Calculated properties

a sample of Si with an initial P concentration of 4×10²⁰ cm⁻³ in the top 20 nm and a background Ga concentration of 1×10¹⁸ cm⁻³, held at 1200 °C for 0.001 seconds was studied in our DFT code (PBEsol), where its drive-in equals 2.58 nm, its sheet resistance equals 252 Ω/sq, its slope at the junction equals 0.416 nm/decade and its active dopant at the surface equals 32.5 10¹⁹ cm⁻³.

40 nm As-doped Si (6×10²⁰ cm⁻³) on B-doped Si (1×10¹⁸ cm⁻³) after annealing at 1250 °C for 0.0015 s with 4 times the interstitial concentration was studied in VASP (r2SCAN) with the Fermi model, where its drive-in equals 5.24 nm, its sheet resistance equals 141 Ω/sq, its slope at the junction equals 0.756 nm/decade and its active dopant at the surface equals 23.4 10¹⁹ cm⁻³.

diffused junction in Si (N_As = 5×10²⁰ cm⁻³ in a 35 nm starting layer, substrate N_In = 1×10¹⁷ cm⁻³, T<sub>anneal</sub> = 1200 °C, t<sub>anneal</sub> = 0.02 s) was studied in VASP (r2SCAN) with the Fermi model, where its drive-in equals 6.43 nm, its sheet resistance equals 192 Ω/sq, its slope at the junction equals 0.717 nm/decade and its active dopant at the surface equals 16.6 10¹⁹ cm⁻³.

20 nm of Si with 7.5×10²⁰ cm⁻³ P on 1×10¹⁸ cm⁻³ B, after 0.0054 s at 1250 °C with 0.8 times the interstitials was studied in our DFT code (PBEsol), where its drive-in equals 9.57 nm, its sheet resistance equals 201 Ω/sq, its slope at the junction equals 1.04 nm/decade and its active dopant at the surface equals 41.9 10¹⁹ cm⁻³.